Co-Ni-Cu compound Co3NiCu (R3m, no. 160), -0.8% strain applied along the [0001] axis
functional: EAM (force field)
energy relative to the unstrained cell: 0.574 meV/atom
uniaxial stress, positive in tension: -2.072 GPa

titanium tin oxide TiSnO4 (Pnc2, no. 30), -2.4% axial strain along [010] at fixed cross-section
functional: rigid-ion Morse (force field)
energy relative to the unstrained cell: 6.527 meV/atom
uniaxial stress, positive in tension: -7.955 GPa

TiNbN2 (P4/mmm), +0.75% biaxial strain in the (001) plane
functional: PET-MAD-S 1.6 (machine-learned potential)
energy relative to the unstrained cell: 2.189 meV/atom
mean in-plane stress, positive in tension: 4.495 GPa

NbWMo2S8 (P3m1), +0.75% biaxial strain in the (0001) plane
functional: GFN1-xTB (tight binding)
energy relative to the unstrained cell: 1.234 meV/atom
mean in-plane stress, positive in tension: 1.410 GPa

yttrium aluminum oxide Y3AlO6 (Cm, no. 8), -2.4% biaxial strain parallel to (001)
functional: DFT (PBEsol)
energy relative to the unstrained cell: 10.72 meV/atom
mean in-plane stress, positive in tension: -5.106 GPa

Ba2In2O5 (Ima2), +1% uniaxial strain along [001]
functional: DFT (PBE)
energy relative to the unstrained cell: 0.542 meV/atom
uniaxial stress, positive in tension: 1.085 GPa

Zr-Ti-Sn compound ZrTiSn2 (Pmn2_1, no. 31), ε_biax = -2.25% in the (010) plane, all other strains zero
functional: DFT (PBEsol)
energy relative to the unstrained cell: 16.63 meV/atom
mean in-plane stress, positive in tension: -5.947 GPa

Sn3SiO8 (Immm, no. 71), +2.25% biaxial strain parallel to (001)
functional: MACE-MPA-0 (machine-learned potential)
energy relative to the unstrained cell: 15.38 meV/atom
mean in-plane stress, positive in tension: 9.233 GPa

SiGe (Pmna, no. 53), -1% biaxial strain parallel to (001)
functional: Tersoff (force field)
energy relative to the unstrained cell: 2.011 meV/atom
mean in-plane stress, positive in tension: -1.529 GPa

InGa3As2Sb2 (Cmm2, no. 35), +2% biaxial strain parallel to (001)
functional: DFT (PBE)
energy relative to the unstrained cell: 4.761 meV/atom
mean in-plane stress, positive in tension: 1.391 GPa

scandium indium gallium oxide ScIn2GaO6 (R3, no. 146), ε_biax = +3% in the (10-10) plane, all other strains zero
functional: DFT (PBEsol)
remark: doubtful
energy relative to the unstrained cell: 22.48 meV/atom

Co-Ni-Cu compound Co2Ni3Cu3 (P4mm, no. 99), +2% biaxial strain parallel to (110)
functional: EAM (force field)
energy relative to the unstrained cell: 4.002 meV/atom
mean in-plane stress, positive in tension: 2.640 GPa

Ti-Ta-Al compound TiTaAl6 (P4/mmm, no. 123), -0.5% biaxial strain parallel to (001)
functional: EAM (force field)
energy relative to the unstrained cell: 0.147 meV/atom
mean in-plane stress, positive in tension: -0.286 GPa

Ti4VN5 (R-3m), +2.25% biaxial strain in the (11-20) plane
functional: GFN1-xTB (tight binding)
energy relative to the unstrained cell: 9.332 meV/atom
mean in-plane stress, positive in tension: 7.386 GPa

Hg4SeTe3 (R3m), -1.5% biaxial strain in the (0001) plane
functional: DFT (PBEsol)
energy relative to the unstrained cell: 3.668 meV/atom
mean in-plane stress, positive in tension: -1.175 GPa

Al3As2Sb (P3m1), -0.5% biaxial strain in the (0001) plane
functional: SevenNet-0+D3(BJ) (machine-learned potential)
energy relative to the unstrained cell: 0.440 meV/atom
mean in-plane stress, positive in tension: -0.579 GPa

CuZrWO6 (P42nm), +2% biaxial strain in the (110) plane, other dimensions held
functional: PET-OMat-S (machine-learned potential)
energy relative to the unstrained cell: 10.07 meV/atom
mean in-plane stress, positive in tension: 6.239 GPa

epsilon-Ti2N (P42/mnm), -2.4% biaxial strain in the (001) plane
functional: GFN1-xTB (tight binding)
energy relative to the unstrained cell: 12.31 meV/atom
mean in-plane stress, positive in tension: -6.819 GPa

MoRe6Co (P-6m2), +2% biaxial strain in the (11-20) plane
functional: DFT (PBEsol)
energy relative to the unstrained cell: 20.43 meV/atom
mean in-plane stress, positive in tension: 11.20 GPa

hafnium tantalum carbide HfTa3C4 (C2/m, no. 12), +2% biaxial strain parallel to (100)
functional: PET-OMat-S (machine-learned potential)
energy relative to the unstrained cell: 15.20 meV/atom
mean in-plane stress, positive in tension: 10.30 GPa

FeNi3B2 (Fmm2), +0.75% biaxial strain in the (100) plane
functional: PET-OMat-S (machine-learned potential)
energy relative to the unstrained cell: 1.290 meV/atom
mean in-plane stress, positive in tension: 3.057 GPa

Heusler MgNi2In (Fm-3m, no. 225), -1.5% biaxial strain parallel to (001)
functional: MACE-MPA-0 (machine-learned potential)
energy relative to the unstrained cell: 1.697 meV/atom
mean in-plane stress, positive in tension: -1.170 GPa

Nb-W compound NbW6 (C2/m, no. 12), +1% biaxial strain parallel to (001)
functional: PET-OMAD-S (machine-learned potential)
energy relative to the unstrained cell: 4.202 meV/atom
mean in-plane stress, positive in tension: 4.217 GPa

indium antimonide InSb, -2% biaxial strain parallel to (111)
functional: PET-OMat-S (machine-learned potential)
energy relative to the unstrained cell: 7.662 meV/atom
mean in-plane stress, positive in tension: -1.725 GPa